First-principles data

Formula	Space group	System	Method	Result	experiment
AgCuGa$_{2}$O$_{4}$	#187	neutral Ga$_{\mathrm{i}}$, 32-atom simulation cell	PBEsol	largest atomic shift in the host crystal 1.838 Å	-
InGaAl2N4	P3m1	(11-20) surface, 6.5 Å film	PBEsol	mean nearest-neighbor separation 1.875 Å; film thickness t from the outermost nuclear positions 5.395 Å; minimum nearest-neighbour distance 1.779 Å	-
BaZn2P2	I4/mmm	(100) surface, 7.9 Å film	optB86b-vdW	E$_{vac}$ − E$_{CBM}$ 3.59 eV	-
CSi$_{3}$	#42	(100) surface, 10.2 Å thick	Tersoff (force field)	γ$_{surf}$ 1.55 J m⁻²	-
Sn$_{2}$TiSiO$_{8}$	#6	-	MACE-MPA-0 (machine-learned potential)	VRH shear modulus G 102.3 GPa; VRH Young's modulus 261.6 GPa; highest Γ-point phonon frequency of the simulation cell 805.0 cm-1	-
rock-salt magnesium sulphide	-	(001) surface, 12.9 Å thick	PBEsol	γ$_{surf}$ 0.50 J m⁻²	-
tetragonal silver indium diselenide	-	-	PBE	crystal density 5.458 g/cm3; mean nearest-neighbor separation 2.653 Å; lattice constant a 6.194 Å; c-axis length 12.07 Å; mean nearest-neighbour (NN) distance of silver for a coordination number of 4 2.673 Å	density 5.81 g/cm³ (chalcopyrite, X-ray), a = 6.109 Å (chalcopyrite)
ordered Sc$_{0.8}$In$_{0.2}$N	#87	(100) surface, 3.6 Å thick	PBE	calculated direct gap E$_{g}$,dir 0.893 eV	-